Simulation summary

r2SCAN (on a learned potential's structures, which DFT didn't relax again where its forces were small, with any size correction from that potential's own relaxations) run on AlMg₂₂La₆ in Fm3̄m, #225 finished: 3D percolation barrier for interstitial H migration = 0.88 eV
r2SCAN (on a learned potential's structures, which DFT didn't relax again where its forces were small, with any size correction from that potential's own relaxations) run on BaSrTi2O6 in R3m, ion: H, by: interstitial, directions: 3 finished: 3D percolation barrier for interstitial H migration = 0.34 eV